crystal	space group	method	calculated band gap [eV]
monoclinic GeIrSe	P2_1/c	hybrid DFT (HSE06)	0.71